Simulation summary

According to HISS, N_O near the a-HfO2/a-InGa3Zn2O8 interface (0.1 Å into the amorphous InGa3Zn2O8 from interface 1, at a site bonded to 2 Hf + 1 In) (remark: one site in one model; a metastable level in HSE06; the glass itself may hold the carrier; includes a wider rearrangement of the stack; not converged with the cell's size; its depth differs with its charge; the same calculation in HSE06 missed its lab check) has an ε(+1/0) − E_VBM, a-InGa3Zn2O8 of 3.43 eV.